Computed values

[LDA on PBEsol geometries] a-Co35Al65, melt-quenched, spin-polarised run started ferromagnetic (remark: a learned potential made the glass): density of states at the Fermi level = 0.50 states/(eV atom)
[harmonic transition-state theory on r²SCAN+rVV10//rev-vdW-DF2] the reaction SiH4* → SiH3* + H* on Si-terminated Mo3Si(110) precovered with 3.0 CO per nm², 1.35 nm² cell (remark: the same calculation in rev-vdW-DF2 missed its lab check on clean surfaces' barriers): log10 of the forward rate constant in s⁻¹ (200 °C) = 11.4, log10 of the forward rate constant in s⁻¹ (300 °C) = 11.8, log10 of the forward rate constant in s⁻¹ (400 °C) = 12.0, log10 of the backward rate constant in s⁻¹ (300 °C, per site at unit coverages) = 11.8, log10 of the reaction probability per collision from the gas (300 °C, if the layer doesn't block it) = 0.0
[HISS] a Si dangling bond (backed by three Si) with added Br near the interface of HfO2 on Si(001), 0.6 Å into the Si from interface 1, the upper (001) face of Si against HfO2 (remark: one site in one model; a nearby site is lower; a lower state of another sort isn't counted; the site was built around H, so may be tight; a lower structure may be missing; not checked against measurements): binding energy (positive if bound) relative to a free Br atom (Fermi level at the VBM of Si) = 2.06 eV
[r²SCAN + Landauer transport] Ti at the Σ19 (331)[1-10] symmetric tilt grain boundary in fcc Cu, substitutional solute on the Cu site, 0.9 atoms nm⁻² (remark: this method missed its lab check on pure metals' clean boundaries; may not be converged): specific resistance added to the clean boundary's = 0.136 fΩ m², specific resistance = 0.391 fΩ m², mean electron reflection probability = 31.1 %, Landauer conductance per area = 0.7963 ×10¹⁵ S/m²
[TASK] W on Ga's site near the interface of amorphous SiO2 on β-Ga2O3(-201), β-Ga2O3, 2.6 Å from interface 1 (remark: one site in one model; shallow levels aren't counted): stable charge with the Fermi level at the VBM of β-Ga2O3 = 3 e, stable charge with the Fermi level at the CBM of β-Ga2O3 = 0.00 e
[HSE06 on r²SCAN geometries] amorphous Ga-Zn oxide (Ga:Zn = 5:1), Ga atom (bonded to 4 O; to 5 O without the defect; 3.95 Å from the defect) at an O vacancy (charge 0; the missing O was bonded to 2 Ga and 1 Zn; nearest metals Ga at 1.3 Å, Zn at 1.8 Å, Ga at 2.4 Å, Ga at 2.9 Å and Zn at 3.5 Å) (remark: such values missed their lab check; a learned potential made the glass): quadrupole coupling C_Q of ⁷¹Ga = 38.1 MHz
[rev-vdW-DF2] dissociation of adsorbed SiH3Cl into adsorbed SiH2Cl and H on CO-precovered Co/Si-terminated CoSi(100) (3.4 CO/nm²), slab cell with a surface area of 1.17 nm² (remark: this method missed its lab check on clean surfaces' barriers; the clean surface's value is doubtful): energy of the transition state less that on the clean surface, both relative to the gas = -0.13 eV
[r²SCAN ΔSCF on r²SCAN+rVV10 geometries] hydroxyl-covered anatase TiO2(001) with a terminal OH density of 4.7 × 10¹⁴ cm⁻², Si atom (bonded to N and 3 C) of intact adsorbed trimethyl(pyrrolidino)silane, areal coverage of 0.78 per square nanometer (remark: not checked against measurements; the real surface's full reconstruction is left out; at best metastable, as a reacted form is lower): core-level Si 2p3/2 binding-energy shift (relative to Si bonded to N and 3 C in gaseous SiMe3(NC4H8)) = 0.19 eV, initial-state part of the Si 2p3/2 shift (relative to Si bonded to N and 3 C in gaseous SiMe3(NC4H8)) = 1.30 eV, final-state (screening) part of the Si 2p3/2 shift (relative to Si bonded to N and 3 C in gaseous SiMe3(NC4H8)) = -1.11 eV
[ωB97X-D3(BJ)] gaseous Hf(CH3)3F: dipole moment = 1.23 D
[PBE0-D3(BJ)/SMD//B3LYP-D4] the aqueous oxidation of the Si-Si bond of SiH(OH)2-SiH3 (a cluster model of silicon) by peracetic acid with HF, 3 further explicit waters, etchant at 1 mol/L, its parts already together, an alternative to the lowest path found, multistep oxidation (remark: this method missed its lab check): Gibbs energy barrier at 25 °C (largest rise from the reactants or any minimum reached first) = 63.2 kJ/mol
[LAK on r²SCAN geometries] amorphous indium zinc oxide with an atomic In:Zn ratio of 1:1, O atom (bonded to 3 In and 1 Zn at 2.02 to 2.24 Å), quenched sample no. 6, free of defects (remark: such values missed their lab check; a learned potential made the glass): quadrupole coupling C_Q of ¹⁷O = 2.20 MHz
[r2SCAN] Ni atom inserted into amorphous Hf2Si2O5N2, defect charge +1, energetically preferred site of each cell, arithmetic mean over cells (remark: this method missed its lab check; a learned potential made the glass): distance from Ni to its nearest atom = 2.00 Å